Computed values

According to DFT-LDA, a neutral nickel vacancy defect (VNi) in tetragonal Ca-Mg-Ni compound Ca2MgNi2 (No. 127) (30-atom supercell) has a mean density of states in a window of roughly ±0.4 eV centred on E_F of 0.640 states/eV per atom.